According to r²SCAN+rVV10, bismuth oxyfluoride (BiOF) in No. 62 (T/K = 300) has a lattice contribution to the thermal conductivity parallel to a of 1.5 W m-1 K-1, a κ<sub>L</sub>,b of 2.9 W m-1 K-1 and a κ<sub>ph</sub> ∥ c of 1.4 W m-1 K-1.
According to r²SCAN+rVV10, CsNdS<sub>2</sub> in No. 194 (T/K = 300) has a lattice contribution to the thermal conductivity parallel to a of 4.1 W m-1 K-1, a κ<sub>L</sub>,b of 4.1 W m-1 K-1 and a κ<sub>ph</sub> ∥ c of 2.3 W m-1 K-1.
According to r2SCAN meta-GGA, Rb<sub>2</sub>Cd(SeO<sub>3</sub>)<sub>2</sub> in No. 166 (T/K = 300) has a κ<sub>ph</sub> of 1.4 W m-1 K-1, a monoisotopic lattice thermal conductivity of 1.4 W m-1 K-1, a lattice thermal conductivity including grain-boundary scattering (100 nm grains) of 1.2 W m-1 K-1, a phonon thermal diffusivity D<sub>ph</sub> of 0.70 mm²/s, an isochoric heat capacity per unit volume of 1.98 MJ/(m³ K) and a heat-capacity-weighted anharmonic phonon linewidth as a percentage of frequency of 5.5.
At the r²SCAN+rVV10 level, suredaite (PbSnS<sub>3</sub>) (T/K = 600) shows a κ<sub>ph</sub> of 0.92 W m-1 K-1, a monoisotopic lattice thermal conductivity of 0.93 W m-1 K-1, a lattice thermal conductivity including grain-boundary scattering (100 nm grains) of 0.79 W m-1 K-1, a phonon thermal diffusivity D<sub>ph</sub> of 0.53 mm²/s, an isochoric heat capacity per unit volume of 1.73 MJ/(m³ K) and a heat-capacity-weighted anharmonic phonon linewidth as a percentage of frequency of 6.0.
According to r²SCAN+rVV10, HgCdTe<sub>2</sub> in No. 115 (T/K = 300) has a κ<sub>ph</sub> of 0.87 W m-1 K-1, a monoisotopic lattice thermal conductivity of 0.87 W m-1 K-1, a lattice thermal conductivity including grain-boundary scattering (100 nm grains) of 0.70 W m-1 K-1, a phonon thermal diffusivity D<sub>ph</sub> of 0.74 mm²/s, an isochoric heat capacity per unit volume of 1.17 MJ/(m³ K) and a heat-capacity-weighted anharmonic phonon linewidth as a percentage of frequency of 5.6.
According to r²SCAN+rVV10, BaGeS<sub>2</sub> in No. 14 (T/K = 300) has a lattice contribution to the thermal conductivity parallel to a of 1.2 W m-1 K-1, a κ<sub>L</sub>,b of 0.58 W m-1 K-1 and a κ<sub>ph</sub> ∥ c of 1.1 W m-1 K-1.
At the r2SCAN meta-GGA level, MnP-type platinum monogermanide in No. 62 (T/K = 600) (remark: metallic, and in good metals electrons carry most of the heat; by r2SCAN, their part is 33 W/(m K) at 300 K; the lattice part leaves out scattering by electrons, so may be too high) shows a κ<sub>ph</sub> of 1.2 W m-1 K-1, a monoisotopic lattice thermal conductivity of 1.2 W m-1 K-1, a lattice thermal conductivity including grain-boundary scattering (100 nm grains) of 1.0 W m-1 K-1, a phonon thermal diffusivity D<sub>ph</sub> of 0.47 mm²/s, an isochoric heat capacity per unit volume of 2.49 MJ/(m³ K) and a heat-capacity-weighted anharmonic phonon linewidth as a percentage of frequency of 6.4.
At the r²SCAN+rVV10 level, LiBaAs in No. 187 (T/K = 300) shows a κ<sub>ph</sub> of 4.0 W m-1 K-1, a monoisotopic lattice thermal conductivity of 4.0 W m-1 K-1, a lattice thermal conductivity including grain-boundary scattering (100 nm grains) of 2.9 W m-1 K-1, a phonon thermal diffusivity D<sub>ph</sub> of 2.8 mm²/s, an isochoric heat capacity per unit volume of 1.42 MJ/(m³ K) and a heat-capacity-weighted anharmonic phonon linewidth as a percentage of frequency of 1.2.
According to r2SCAN meta-GGA, Cs2HfGe3O9 in P63/m (at 300 K) has a κ<sub>ph</sub> of 1.3 W m-1 K-1, a monoisotopic lattice thermal conductivity of 1.3 W m-1 K-1, a lattice thermal conductivity including grain-boundary scattering (100 nm grains) of 1.1 W m-1 K-1, a phonon thermal diffusivity D<sub>ph</sub> of 0.68 mm²/s, an isochoric heat capacity per unit volume of 1.91 MJ/(m³ K) and a heat-capacity-weighted anharmonic phonon linewidth as a percentage of frequency of 3.9.
According to r2SCAN meta-GGA, InGaTeO<sub>6</sub> in No. 163 (T/K = 300) has a κ<sub>ph</sub> of 14 W m-1 K-1, a monoisotopic lattice thermal conductivity of 14 W m-1 K-1, a lattice thermal conductivity including grain-boundary scattering (100 nm grains) of 7.8 W m-1 K-1, a phonon thermal diffusivity D<sub>ph</sub> of 5.3 mm²/s, an isochoric heat capacity per unit volume of 2.64 MJ/(m³ K) and a heat-capacity-weighted anharmonic phonon linewidth as a percentage of frequency of 1.1.
According to r²SCAN+rVV10, La2Cl5 in P21/m (at 600 K) has a lattice contribution to the thermal conductivity parallel to a of 0.93 W m-1 K-1, a κ<sub>L</sub>,b of 1.8 W m-1 K-1 and a κ<sub>ph</sub> ∥ c of 1.1 W m-1 K-1.
At the r²SCAN+U level, ZnMn<sub>3</sub>O<sub>7</sub> in No. 148 (T/K = 300) shows a κ<sub>ph</sub> of 26 W m-1 K-1, a monoisotopic lattice thermal conductivity of 27 W m-1 K-1, a lattice thermal conductivity including grain-boundary scattering (100 nm grains) of 11 W m-1 K-1, a phonon thermal diffusivity D<sub>ph</sub> of 9.6 mm²/s, an isochoric heat capacity per unit volume of 2.72 MJ/(m³ K) and a heat-capacity-weighted anharmonic phonon linewidth as a percentage of frequency of 0.73.
According to r2SCAN meta-GGA, NaI<sub>3</sub>O<sub>8</sub> in No. 81 (T/K = 300) has a lattice contribution to the thermal conductivity parallel to a of 0.91 W m-1 K-1, a κ<sub>L</sub>,b of 0.91 W m-1 K-1 and a κ<sub>ph</sub> ∥ c of 0.77 W m-1 K-1.
According to r2SCAN meta-GGA, Cu<sub>4</sub>TiS<sub>4</sub> in No. 121 (T/K = 300) has a lattice contribution to the thermal conductivity parallel to a of 3.9 W m-1 K-1, a κ<sub>L</sub>,b of 3.9 W m-1 K-1 and a κ<sub>ph</sub> ∥ c of 3.0 W m-1 K-1.
According to r²SCAN+rVV10, Sc<sub>3</sub>SbTe<sub>3</sub> in No. 214 (T/K = 600) has a κ<sub>ph</sub> of 2.3 W m-1 K-1, a monoisotopic lattice thermal conductivity of 2.4 W m-1 K-1, a lattice thermal conductivity including grain-boundary scattering (100 nm grains) of 1.7 W m-1 K-1, a phonon thermal diffusivity D<sub>ph</sub> of 1.6 mm²/s, an isochoric heat capacity per unit volume of 1.44 MJ/(m³ K) and a heat-capacity-weighted anharmonic phonon linewidth as a percentage of frequency of 2.6.
According to r2SCAN meta-GGA, InAlP<sub>2</sub> in No. 115 (T/K = 300) has a κ<sub>ph</sub> of 38 W m-1 K-1, a monoisotopic lattice thermal conductivity of 38 W m-1 K-1, a lattice thermal conductivity including grain-boundary scattering (100 nm grains) of 14 W m-1 K-1, a phonon thermal diffusivity D<sub>ph</sub> of 24 mm²/s, an isochoric heat capacity per unit volume of 1.56 MJ/(m³ K) and a heat-capacity-weighted anharmonic phonon linewidth as a percentage of frequency of 0.54.
According to r2SCAN meta-GGA, IrSiSe in P21/c (at 300 K) has a κ<sub>ph</sub> of 25 W m-1 K-1, a monoisotopic lattice thermal conductivity of 25 W m-1 K-1, a lattice thermal conductivity including grain-boundary scattering (100 nm grains) of 10 W m-1 K-1, a phonon thermal diffusivity D<sub>ph</sub> of 12 mm²/s, an isochoric heat capacity per unit volume of 2.11 MJ/(m³ K) and a heat-capacity-weighted anharmonic phonon linewidth as a percentage of frequency of 0.40.
According to r2SCAN meta-GGA, TiP<sub>2</sub>S<sub>6</sub> in No. 43 (T/K = 600) has a lattice contribution to the thermal conductivity parallel to a of 0.71 W m-1 K-1, a κ<sub>L</sub>,b of 1.5 W m-1 K-1 and a κ<sub>ph</sub> ∥ c of 1.7 W m-1 K-1.
At the r²SCAN+U level, NiAu<sub>2</sub>F<sub>8</sub> in No. 14 (T/K = 300) shows a lattice contribution to the thermal conductivity parallel to a of 2.7 W m-1 K-1, a κ<sub>L</sub>,b of 0.95 W m-1 K-1 and a κ<sub>ph</sub> ∥ c of 2.1 W m-1 K-1.
According to r2SCAN meta-GGA, Ba2Yb(BO3)2Cl in P21/m (at 600 K) has a κ<sub>ph</sub> of 0.99 W m-1 K-1, a monoisotopic lattice thermal conductivity of 1.0 W m-1 K-1, a lattice thermal conductivity including grain-boundary scattering (100 nm grains) of 0.90 W m-1 K-1, a phonon thermal diffusivity D<sub>ph</sub> of 0.43 mm²/s, an isochoric heat capacity per unit volume of 2.32 MJ/(m³ K) and a heat-capacity-weighted anharmonic phonon linewidth as a percentage of frequency of 7.3.
According to r2SCAN meta-GGA, LuCuS<sub>2</sub> in No. 62 (T/K = 300) has a κ<sub>ph</sub> of 2.0 W m-1 K-1, a monoisotopic lattice thermal conductivity of 2.0 W m-1 K-1, a lattice thermal conductivity including grain-boundary scattering (100 nm grains) of 1.4 W m-1 K-1, a phonon thermal diffusivity D<sub>ph</sub> of 1.0 mm²/s, an isochoric heat capacity per unit volume of 1.95 MJ/(m³ K) and a heat-capacity-weighted anharmonic phonon linewidth as a percentage of frequency of 4.5.
At the r2SCAN meta-GGA level, ZnSb2O4 in P42/mbc (at 300 K) shows a lattice contribution to the thermal conductivity parallel to a of 1.6 W m-1 K-1, a κ<sub>L</sub>,b of 1.6 W m-1 K-1 and a κ<sub>ph</sub> ∥ c of 2.7 W m-1 K-1.
At the r²SCAN+rVV10 level, LaAgGeTe<sub>3</sub> in No. 11 (T/K = 300) shows a κ<sub>ph</sub> of 0.93 W m-1 K-1, a monoisotopic lattice thermal conductivity of 0.94 W m-1 K-1, a lattice thermal conductivity including grain-boundary scattering (100 nm grains) of 0.76 W m-1 K-1, a phonon thermal diffusivity D<sub>ph</sub> of 0.67 mm²/s, an isochoric heat capacity per unit volume of 1.39 MJ/(m³ K) and a heat-capacity-weighted anharmonic phonon linewidth as a percentage of frequency of 4.7.
At the r2SCAN meta-GGA level, Dy3CuSiS7 in P63 (at 300 K) shows a κ<sub>ph</sub> of 2.1 W m-1 K-1, a monoisotopic lattice thermal conductivity of 2.1 W m-1 K-1, a lattice thermal conductivity including grain-boundary scattering (100 nm grains) of 1.4 W m-1 K-1, a phonon thermal diffusivity D<sub>ph</sub> of 1.1 mm²/s, an isochoric heat capacity per unit volume of 1.85 MJ/(m³ K) and a heat-capacity-weighted anharmonic phonon linewidth as a percentage of frequency of 1.7.